DFT results

Q: What does r²SCAN give for Ba3LaRuIrO9 (P63mc)?
A: The electron density-of-states effective mass is 5.9 m0, the CB effective density of states at 300 K is 3.6e+20 per cm³, the spacing of the two lowest conduction bands in the spin channel of the CBM is 0.00 eV, the hole eff. mass is 4.1 m0, the density-of-states mass m_d* for holes is 6.1 m0 and the effective density of states at the valence band edge at 300 K is 3.7e+20 per cm³.